According to PBE, the (11-20) surface plane of lead tin telluride (PbSnTe$_3$) in R3m (film 8.7 angstroms in thickness) has a surface energy of 0.15 J/m².